{"compound": "intermediate complex in the gas-phase insertion reaction of TiBr₄ with GeH₂ forming Ti(GeH₂Br)Br₃", "system": "singlet spin state, has both the bonds the reaction breaks and those it forms, lies off the path", "method": "ωB97M-V//ωB97X-D3(BJ)", "remark": "not checked against measurements", "enthalpy at 298 K relative to the separated reactants [kJ/mol]": -100.7}
{"compound": "wurtzite gallium mononitride", "system": "Mn_Ga-V_N pair, charge +3, spin 2, about Cs symmetry, nucleus: Mn with 3 N at 1.88 to 1.91 Å, part of the defect and with the most spin", "method": "r2SCAN on HSE06 geometries", "net spin on the atom (in its Voronoi cell) [electrons]": 3.781}
{"compound": "ordered Mg₀.₁₂₅Zn₀.₈₇₅Se", "space_group": "F-43m, no. 216", "system": "Co_Zn, ordered alloy, Wyckoff position 4b, coordinated by 4 Se at an average distance of 2.47 Å", "method": "r2SCAN with HSE06 band edges", "remark": "this method missed its lab check on levels", "zero phonon line (hole capture at charge -1) [eV]": 2.30, "relaxation energy (hole capture at charge -1) [eV]": 0.18, "mean phonon energy (hole capture at charge -1) [meV]": 23, "lower bound on the Huang Rhys factor (hole capture at charge -1)": 8.1, "classical barrier to nonradiative capture (hole capture at charge -1) [eV]": 6.13, "emission width at 300 K (hole capture at charge -1) [eV]": 0.24}
{"compound": "Si-Si bond scission by HF(aq) in Si(OH)₃-Si(GeH₃)₃ (a molecular model of SiGe)", "system": "with 3 extra explicit water molecules and 1 M etchant, via an associative route", "method": "ωB97M-V/C-PCM//B3LYP-D4", "remark": "this method missed its lab check", "Gibbs energy of the product complex relative to the separated reactants (25 °C) [kJ/mol]": -86.8}
{"compound": "monoclinic zirconium oxide", "space_group": "P2₁/c, no. 14", "system": "Os_Zr, charge +3, spin 1/2, about C1 symmetry, nucleus: O with 1 Os at 1.94 Å and 3 Zr at 2.25 to 2.41 Å, 1.94 Å from the atom with the most spin", "method": "PBEsol on HSE06 geometries", "isotropic ¹⁷O hyperfine coupling a [MHz]": -1.43, "axial ¹⁷O hyperfine coupling b (A∥ = a + 2b) [MHz]": -8.90, "quadrupole coupling eQVzz/h of ¹⁷O [MHz]": -5.33, "net spin on the atom (in its Voronoi cell) [electrons]": 0.053}
{"compound": "SiO₂/GaN (polar faces)", "system": "Si atom (bonded to 3 O at 1.60 to 1.66 Å and 1 N at 1.78 Å; 2.4 Å from the defect's centre; 1.1 Å into the amorphous SiO2 from the interface at the N face (000-1) of GaN) at an O vacancy (charge +2; 1.3 Å into the amorphous SiO2 from the interface at the N face (000-1) of GaN) in a stack", "method": "HSE06", "remark": "one small model of the interface; includes a wider rearrangement of the stack", "intrinsic-atomic-orbital (IAO) charge of Si (ground state) [e]": 1.73}
{"compound": "MoO₂Cl₂(ads) on clean Ru(10-10)", "system": "molecularly adsorbed at 1.09 per nm²", "method": "vdW-DF2", "remark": "the same calculation in r2SCAN+rVV10 missed its lab check; at best metastable, as a reacted form is lower in r2SCAN+rVV10", "adsorption energy (negative if bound) [eV]": -3.01}
{"compound": "amorphous In-Ga oxide (In:Ga = 1:1)", "system": "In atom (with a share of the trapped electrons; neighbours O at 2.07, 2.25, 2.27 and 2.30 Å; nearest metal In at 2.75 Å; 1.87 Å from the defect) at an O vacancy with one H 2.5 Å away (charge -1; as H on metal; the missing O was bonded to 3 In; the metals nearest to the vacant site are In at 1.6 Å, In at 1.9 Å, In at 2.2 Å, Ga at 3.2 Å and In at 3.5 Å)", "method": "HSE06 on r2SCAN geometries", "remark": "such values missed their lab check, which had only other elements; a learned potential made the glass; metals trap two of the electrons, and in HSE06 such forms are almost never as stable as charge +1", "quadrupole coupling C_Q of ¹¹⁵In [MHz]": -410, "field-gradient asymmetry η": 0.51}
{"compound": "gaseous Rh(C6H8)(C5H4Me) (C6H8 has SMILES C1=CCCC=C1)", "system": "from a hypothetical P21/c polymorph, 4 formula units per primitive cell, isotypic with the Ir analogue", "method": "rev-vdW-DF2", "lowest harmonic wavenumber [cm-1]": 26}
{"compound": "otherwise H-saturated Ge(001)(2×1)", "system": "reaction F* + H* → HF(g) (recombinative desorption) at neighbouring atoms of two dimers in one row (Ge-F and Ge-H), in-plane supercell area 2.56 nm²", "method": "r2SCAN+rVV10", "F-H distance at the transition state (a bond that the reaction forms) [Å]": 1.19, "Ge-H distance at the transition state (a bond that the reaction breaks) [Å]": 1.87, "Ge-F distance at the transition state (a bond that the reaction breaks) [Å]": 2.05, "lower bound on the transition state's imaginary frequency [cm-1]": 965}
{"compound": "gaseous VCl3(SH)", "system": "name: trichloro(sulfanyl)vanadium", "method": "binary-encounter-Bethe (BEB) theory on G0W0 levels//ωB97X-D3(BJ)", "remark": "not checked against measurements", "electron-impact ionization rate coefficient (Maxwellian electrons, kT = 2 eV) [m³/s]": 3.5e-16, "electron-impact ionization rate coefficient (Maxwellian electrons, kT = 3 eV) [m³/s]": 3.3e-15, "electron-impact ionization rate coefficient (Maxwellian electrons, kT = 5 eV) [m³/s]": 2.3e-14, "electron-impact ionization rate coefficient (Maxwellian electrons, kT = 10 eV) [m³/s]": 1.2e-13}
{"compound": "amorphous In-Ga-Zn oxide (In:Ga:Zn = 4:1:1)", "system": "O atom (bonded to 4 In; 3.00 Å from the defect) at an O vacancy with one H 2.5 Å away (charge -1; as H on metal; the missing O was bonded to 4 In; the metals nearest to the vacant site are In at 1.9 Å, In at 2.0 Å, In at 2.0 Å, In at 2.4 Å and In at 3.7 Å)", "method": "r2SCAN", "remark": "not checked against measurements; a learned potential made the glass; the structure isn't a minimum in HSE06; it may ionize in a larger cell; metals trap two of the electrons, and in HSE06 such forms are almost never as stable as charge +1; includes a lasting rearrangement of the glass; without the cell's charged background, about 0.2 eV higher per unit of positive charge; with the core hole its sign may differ", "initial-state O 1s binding-energy shift (relative to its element's mean in the defect-free film) [eV]": -0.20, "initial-state O 1s binding-energy shift (relative to the same atom without the defect) [eV]": 0.27}